Calculated properties

AlAs, B dopant on an As site (B(As)), defect charge -2, conc. 1E20 cm-3, temp. 300 K, relaxation-time approx., w/o free-carrier scattering by PBEsol (partly with r2SCAN force constants) + T-matrix and Boltzmann transport (remark: the same calculation in r2SCAN missed its lab check on dopants that give free carriers; the defect's scattering is probably a little low) → phonon frequency at 50% thermal conductivity accumulation 1.6 THz, phonon mean free path at 50% cumulative thermal conductivity 440 nm
Ge, Pt substitutional (Pt(Ge)), spin-polarized, total moment 1 μB at charge state -1 and 0 μB at charge state -2 by DD-r2SCAN (remark: the spin is unsure; such values missed their lab check) → energy released on relaxing charge state -1 from the equilibrium geometry of charge state -2 to its own 0.07 eV, HR factor, q = -1, starting at the q = -2 geometry 7.0, effective phonon energy at charge -1, -1/-2 configuration coordinate 10 meV, energy released on relaxing charge state -2 from the equilibrium geometry of charge state -1 to its own 0.10 eV, HR factor, q = -2, starting at the q = -1 geometry 12, effective phonon energy at charge -2, -1/-2 configuration coordinate 9 meV
the aqueous equilibrium [In(H2O)6]³⁺ + C4H4O6²⁻ ⇌ [In(C4H4O6)(H2O)4]⁺ + 2 H2O, ligand, in any protonation state: L-tartrate by r2SCAN-D4/SMD//B3LYP-D4 with 12 explicit outer waters (remark: the same calculation in ωB97M-V/SMD missed its lab check; the method's mean absolute error on like measurements is 1.9 log units) → common logarithm of the equilibrium binding constant at 25 °C 4.9
gas-phase dissociative electron attachment e⁻ + BMe2(NH2) → BMe2 + NH2⁻ by r2SCAN-D4//ωB97X-D3(BJ) (remark: not checked against measurements) → thermochemical threshold at 0 K 4.96 eV
Cl-doped SnO2 (P42/mnm, 1.04% of O sites substituted, 5.7×10²⁰ cm⁻³), periodically arranged neutral dopants, cell fixed to the undoped r2SCAN one, site point group mm2, spin-orbit interaction omitted by r2SCAN (remark: the same calculation in HSE06 missed its lab check; another form is close in energy, and other methods may prefer it) → increase in the optical gap ΔEg,opt (undoped host, rigid bands, equal electron density) 1.027 eV, m*e,opt of the undoped host in the RBA at matched carrier density 0.344 m₀, bare plasma frequency ωp of the pristine host under rigid-band n-type doping to the same carrier density 1.52 eV
bare Si0.5Ge0.5(100), with buckled dimers (p(2×2)), C atom (in C3H9Si; bonded to 3 H and Si; one of 3 alike) of reacted SiMe3Cl (split into C3H9Si (on Ge) and Cl (on Si)), coverage 0.82 per nm² by HSE06 ΔSCF on r2SCAN+rVV10 geometries (remark: its lab check passed, but had no case like this; one random arrangement of the alloy; other products may be lower) → C 1s XPS binding energy referred to the vacuum level of the surface before adsorption and calibrated to a single measured peak 288.95 eV
α-cristobalite SiO2(101) with 4.9 single silanols per nm², reaction O-H* + Si(OEt)4 → O-Si(OEt)3* + EtOH (first ligand exchange), 1.63 nm² cell by HSE06-D3(BJ)//r2SCAN+rVV10 (remark: r2SCAN+rVV10 missed its lab check on barriers) → activation energy from the adsorbed state 1.36 eV, ΔE‡ measured from the infinitely separated reactants 0.00 eV, Ea,rev (from adsorbed products) 1.52 eV
the reactant complex of the gas-phase protolysis BCl3 + CH3OH → BCl2OCH3 + HCl, singlet by ωB97X-D3(BJ) → d(B–Cl) for the bond broken by the reaction 1.82 Å, Mayer bond order of the reaction's scissile B–Cl bond 1.19, d(H–O) for the bond broken by the reaction 0.97 Å, Mayer bond order of the reaction's scissile H–O bond 0.91, r_B–O (bond formed during the reaction) 1.62 Å, MBO(B–O) for the bond formed during the reaction 0.69
gaseous Rh(OH)3, name: trihydroxorhodium by binary-encounter-Bethe (BEB) theory on Hartree-Fock orbitals with an ωB97M-V threshold (remark: not checked against measurements; Hartree-Fock's electronic state may differ from DFT's) → electron collisional ionisation rate coefficient in a Maxwellian plasma with kT_e = 2 eV 1.5e-16 m³/s, electron collisional ionisation rate coefficient in a Maxwellian plasma with kT_e = 3 eV 1.3e-15 m³/s, electron collisional ionisation rate coefficient in a Maxwellian plasma with kT_e = 5 eV 9.4e-15 m³/s, electron collisional ionisation rate coefficient in a Maxwellian plasma with kT_e = 10 eV 5.5e-14 m³/s
the gas-phase silylation NbCl5 + SiH4 → Nb(SiH3)Cl4 + HCl by ωB97X-D3(BJ) → singlet TS entropy relative to isolated reactants (T = 298 K, p = 1 bar) -137.5 J/(mol K), ZPE contribution to ΔH‡ relative to the separated reactants on the singlet surface -1.0 kJ mol⁻¹
vacant O site near the boundary between non-crystalline ZrO2 and non-crystalline SiO2, 5.6 Å from interface 1 in a-ZrO2, coordinated by 3 Zr by HSE06 (remark: one site in one model) → net spin moment of the cell at charge +2 0.00 Bohr magnetons, closest Zr–Zr distance across the vacancy at charge +2 3.15 Å
amorphous InGaZnO4 cooled from the melt at 270 K/ps, In atom (with a share of the trapped electrons; neighbours O at 2.09, 2.13 and 2.36 Å; nearest metal In at 2.74 Å; 2.5 Å from the defect) at an O vacancy holding one H (charge -1; as H on metal; the missing O was bonded to 2 In and 2 Zn; nearest metals Zn at 1.9 Å, In at 2.0 Å, In at 2.5 Å, Zn at 2.8 Å and In at 3.5 Å) by HSE06 on r2SCAN geometries (remark: such values missed their lab check, which had only other elements; a learned potential made the glass; metals trap two of the electrons, and in HSE06 such forms are almost never as stable as charge +1; includes a lasting rearrangement of the glass) → ¹¹⁵In quadrupolar coupling constant C_Q -428 MHz, quadrupolar asymmetry parameter ηQ 0.82
tetragonal (P42/nmc) HfO2 with Y on 6.25% of the cation sites and Nb on 6.25% of the cation sites, clamped to the polar phase's (001) plane at 0% biaxial strain, in its own lowest orientation, one quasi-random Hf28Y2Nb2O64 cell by r2SCAN+rVV10 (remark: the tetragonal cell is distorted, and is tetragonal only on average) → unit-cell volume per cation site 33.39 Å^3, half the trace of the in-plane stress tensor (tensile positive) -0.9 GPa
amorphous InZnO_x (In/Zn = 1/1), O atom (bonded to 1 In and 2 Zn; 3.31 Å from the defect) at an O vacancy (charge +2; the missing O was bonded to 1 In and 3 Zn; nearest metals Zn at 2.0 Å, Zn at 2.2 Å, Zn at 2.5 Å, In at 2.6 Å and Zn at 3.4 Å) by r2SCAN (remark: not checked against measurements; a learned potential made the glass; without the cell's charged background, about 0.2 eV higher per unit of positive charge; with the core hole its sign may differ) → initial-state ΔBE(O 1s) vs. the O mean in the defect-free film -0.62 eV, O 1s BE shift (initial state only, same atom, defective minus pristine) 0.37 eV
MoCl5* dissociation to MoCl4* + Cl* on O/Mo(110) with 10.7 O atoms/nm², surface cell area 1.12 nm² by harmonic transition-state theory on optB88-vdW//rev-vdW-DF2 (remark: the same calculation in rev-vdW-DF2 missed its lab check on clean surfaces' barriers; the layer has a lower arrangement that the search missed; the layer rearranges into a higher form than its reference, and a lower one may exist; further bonds break past the saddle) → log10 of the reactive sticking coefficient at 300 °C, neglecting site blocking by the layer 0.0
dissociation step Zn(C5H7O2)* → Zn* + C5H7O2* (C5H7O2 = acetylacetonate) on Ni(111), acac: acetylacetonate by r2SCAN+rVV10//rev-vdW-DF2 (remark: this method puts whole depositions too far uphill) → ΔE of reaction with adsorbates at infinite separation -0.04 eV
hydroxylated m-ZrO2(-111) surface (4.5 bridging OH/nm²), tricarbonyl(trimethylenemethane)ruthenium adsorbed on a full inhibitor layer of trimethoxy(propyl)silane (bound by Si(nPr)(OMe)3 + H* → SiC5H13O2* + CH4O; 2.3 per nm²), less one molecule per cell,, 1.33 nm² supercell by transition-state theory on HSE06-D3(BJ)//r2SCAN+rVV10 (remark: not checked against measurements; with estimated vibrations) → Arrhenius Ea for molecular desorption at 250 °C 1.12 eV, lg(k_des/s⁻¹), molecular desorption, T = 150 °C 3.5, lg(k_des/s⁻¹), molecular desorption, T = 250 °C 6.0, lg(k_des/s⁻¹), molecular desorption, T = 350 °C 7.8
gaseous Sn(SiH3)2⁺, doublet, rearranged, cation of: bis(silyl)tin by ωB97X-D3(BJ) → net Hirshfeld charge on the Sn atom 0.56 e, Hirshfeld Nα − Nβ for the Sn atom 0.82
gas-phase ion-pair formation e⁻ + Al(tBu)3 → Al(tBu)2⁻ + tBu⁺ + e⁻ by PBE0-D3(BJ)//ωB97X-D3(BJ) (remark: not checked against measurements) → thermochemical threshold at 0 K 8.35 eV
O vacancy near the SiO2/strained-Si0.75Ge0.25(001) interface, strain set by Si, 2.0 Å into the amorphous SiO2 from interface 1, total charge 0, reaction: Si-Si + H2O → Si-OH + H-Si by r2SCAN (remark: one path at one site in one model; not checked against measurements) → initial-state energy relative to the isolated neutral site and gas-phase H2O -0.19 eV, apparent reaction barrier measured from the isolated neutral site and gaseous H2O 0.88 eV, ΔEFS vs. neutral site + H2O(g) -1.32 eV
HfSiO4 (I41/amd), vacancy of O, charge -3, spin 1/2, about Cs symmetry, nucleus: O with 1 Si at 1.78 Å and 2 Hf at 2.05 to 2.17 Å, 3.79 Å from the atom with the most spin, mean of 2 alike by HSE06 (remark: the state is in doubt) → ¹⁷O HFC principal value Aii (lowest in magnitude) -20.1 MHz, principal component of A(¹⁷O) with the second-largest magnitude -20.4 MHz, largest-magnitude principal value of the ¹⁷O hyperfine tensor -25.0 MHz, core-polarization contribution to the ¹⁷O isotropic hyperfine coupling constant 0.64 MHz
the aqueous cleavage of the P-O bond of [PH(O)2-OCH2CH3]⁻ by OH⁻, 3 further explicit waters, etchant at 1 mol/L, associative path by ωB97M-V/SMD//B3LYP-D4 (remark: this method missed its lab check; continuum solvation is poor at so high a charge) → gas-phase electronic contribution to the activation free energy at 25 °C 308.3 kJ mol⁻¹, continuum solvation term of the activation Gibbs energy ΔG‡ at 25 °C -264.9 kJ mol⁻¹, ΔZPE term of the free-energy barrier ΔG‡ at 25 °C 17.0 kJ mol⁻¹, thermal enthalpy correction to ΔG‡ (excluding ZPE) at 25 °C -2.6 kJ mol⁻¹, -TΔS term in the Gibbs free energy barrier at 25 °C 59.2 kJ mol⁻¹
NiSi2 (Fm-3m), interstitial O, in the lowest form on its migration path by r2SCAN (remark: not checked against measurements) → lowest principal value of the force dipole tensor (positive when it dilates the crystal) 3.2 eV, middle principal value of the elastic dipole tensor Pij (positive = expands the crystal) 9.2 eV, P1 (elastic dipole principal values ordered P1 ≥ P2 ≥ P3, positive for dilatation of the crystal) 23.0 eV
amorphous In-Ga oxide (In:Ga = 1:5), O atom (bonded to 3 Ga; 3.43 Å from the defect) at an O vacancy holding two H (charge 0; as two H on metals; the missing O was bonded to 1 In and 3 Ga; nearest metals Ga at 2.1 Å, Ga at 2.1 Å, In at 2.3 Å, Ga at 2.8 Å and In at 3.5 Å) by HSE06 on r2SCAN geometries (remark: such values missed their lab check; a learned potential made the glass) → ¹⁷O quadrupolar coupling constant C_Q 4.59 MHz
Mo interstitial inside the layer of free-standing monolayer 2H-WSe2 by r2SCAN+rVV10 (remark: such values missed their lab check) → (2+/+) defect level above the top of the valence band -0.33 eV, (2+/+) defect level below the bottom of the conduction band 2.03 eV, (+2/+1) transition level referenced to vacuum -5.67 eV
the reaction Ru(cyclo[C(CHCH3)CHCHCHCH])(EtCp)* → Ru(EtCp)* + cyclo[C(CHCH3)CHCHCHCH]* on Ru(0001) by r2SCAN+rVV10//rev-vdW-DF2 (remark: the same calculation in rev-vdW-DF2 missed its lab check) → activation energy from the adsorbed reactant 0.13 eV
orthorhombic TiSi2 (Fddd), Ga dopant on a Ti site (Ga(Ti)) by RPBE on r2SCAN geometries (remark: not checked against measurements) → dissolution energy of Ga with elemental bulk Ga and Ti as reference states 3.77 eV
the reaction Ni(CO)4* → Ni(CO)3* + CO* on Ni/Si-terminated NiSi(111) by harmonic transition-state theory on r2SCAN+rVV10//rev-vdW-DF2 (remark: the same calculation in rev-vdW-DF2 missed its lab check on barriers) → log₁₀ of the forward rate constant kf (s⁻¹) at 200 °C 10.8, log₁₀ of the forward rate constant kf (s⁻¹) at 300 °C 11.2, log₁₀ of the forward rate constant kf (s⁻¹) at 400 °C 11.5, log10 of the reverse rate constant in s⁻¹ at 300 °C, per site at unit coverages 4.8, log10 of the reactive uptake coefficient per gas-surface collision at T = 300 °C 0.0
monoclinic P21/c phase of ZrO2 with 6.25% of its cations replaced by Y, one adjacent cation plane after another along the c axis of the polar phase, and 1.56% of its O atoms removed for charge neutrality, Zr30Y2O63 cell at its equilibrium lattice parameters by PBEsol → smallest pseudocubic lattice constant 5.156 Å, pseudocubic lattice parameter bpc, with apc ≤ bpc ≤ cpc 5.217 Å, pseudocubic long-axis length 5.317 Å
MFM capacitor at V = 0 (film: Pca21 Hf0.5Zr0.5O2 (001), both electrodes: W (110)), abrupt-interface single-domain slab with 8 cation planes, ordered cation arrangement, -2% equibiaxial strain, film lattice imposed in plane on bcc W, zero of polarization at cubic fluorite by r2SCAN+rVV10 (remark: not checked against measurements) → out-of-plane electric field in the film (negative when opposite to the polarization) 1.3 MV/cm
amorphous Al2O3 bearing 7.2 fluorine atoms per square nanometer, reaction F* + MoOCl4 → MoOFCl4* (bound by one of its O in the place of that F), 1.11 nm² supercell by r2SCAN+rVV10 (remark: not checked against measurements; one patch of a glass that a learned potential made; the slab has a lower form) → reaction energy before product desorption, relative to the separated reactants -0.70 eV
amorphous In-Ga-Zn oxide (In:Ga:Zn = 1:2:1), Ga atom (bonded to 4 O; 3.25 Å from the defect) at an O vacancy (charge 0; the missing O was bonded to 3 Ga; nearest metals Ga at 1.6 Å, Ga at 1.6 Å, Ga at 2.4 Å, Ga at 3.2 Å and Zn at 3.4 Å) by r2SCAN (remark: not checked against measurements; a learned potential made the glass; with the core hole its sign may differ) → initial-state ΔBE(Ga 1s) vs. the Ga mean in the defect-free film 0.17 eV, Ga 1s BE shift (initial state only, same atom, defective minus pristine) 0.01 eV